- Ti₂CrRh(1 0 3) surface (P4/mmm): r2SCAN meta-GGA γ_surf 2.45 J m⁻²
- LiGeCl₃(112̄6) surface (R3c): r2SCAN+rVV10 γ_surf 0.24 J m⁻²